Computed values

When AlRhTm in Pnma is calculated with DFT (r2SCAN), the enthalpy of formation is -1.02 eV per atom.

When Li2MgW2O8 in P-1 is calculated with DFT (r2SCAN), the enthalpy of formation is -2.53 eV per atom.